Calculated properties

When Be2Zn2STe3 (No. 25) is calculated with r2SCAN, the lowest optical phonon frequency at Γ (imaginary shown as negative) is 51.38 1/cm, the lattice thermal conductivity (κ_xx + κ_yy + κ_zz)/3 at room temperature is 9.343 W/(m·K) and the isotropic average of the lattice thermal conductivity tensor at room temperature in the absence of isotopic disorder is 9.813 W/(m·K).
We ran PET-OMAD-S (machine-learned potential) on chalcopyrite AgTlSe2 (I-42d) (-0.75% biaxial strain in the (100) plane) and found that its lowest optical phonon frequency at Γ (imaginary shown as negative) is 29.99 1/cm.
We ran PBEsol on ZrIrZnIn (F-43m) (+1% uniaxial strain along [110]) and found that its lowest optical phonon frequency at Γ (imaginary shown as negative) is 98.79 1/cm.
We ran rVV10 on Sn3TeSe5 (R3) and found that its lowest optical phonon frequency at Γ (imaginary shown as negative) is 48.36 1/cm.
We ran PET-OMAD-S (machine-learned potential) on Li6YLuSb4 (C2/m) and found that its lowest optical phonon frequency at Γ (imaginary shown as negative) is 53.04 1/cm.
When InAl2PAs2 (No. 119) is calculated with r2SCAN, the lowest optical phonon frequency at Γ (imaginary shown as negative) is 69.99 1/cm, the lattice thermal conductivity (κ_xx + κ_yy + κ_zz)/3 at room temperature is 22.36 W/(m·K), the lattice contribution to the thermal conductivity normal to the c axis at room temperature is 26.11 W/(m·K) and the isotropic average of the lattice thermal conductivity tensor at room temperature in the absence of isotopic disorder is 22.41 W/(m·K).
We ran PET-OMAD-S (machine-learned potential) on Zr3Cd3Cu2 (No. 189) (remark: doubtful: it relaxed to a cell whose proportions differ from the given one's by over 8%) and found that its lowest optical phonon frequency at Γ (imaginary shown as negative) is 77.07 1/cm.
We ran r2SCAN on Gd3AlC (Pm-3m) (-3.6% biaxial strain in the (001) plane) and found that its lowest optical phonon frequency at Γ (imaginary shown as negative) is -180.6 1/cm.
When SnSi3 (No. 115) (at 0.5 GPa) is calculated with PBEsol, the lowest optical phonon frequency at Γ (imaginary shown as negative) is 86.48 1/cm.
When CoTaO3 (No. 148) (on the lattice of CoVO3) is calculated with PBEsol, the lowest optical phonon frequency at Γ (imaginary shown as negative) is 130.1 1/cm.
When InAsS3Se (P1) is calculated with PBEsol, the lowest optical phonon frequency at Γ (imaginary shown as negative) is 59.11 1/cm, the average high-frequency dielectric constant is 7.266 and the polarization-averaged long-wavelength refractive index is 2.696.
When Rb2PdOSe (No. 44) is calculated with r2SCAN, the lowest optical phonon frequency at Γ (imaginary shown as negative) is 50.54 1/cm.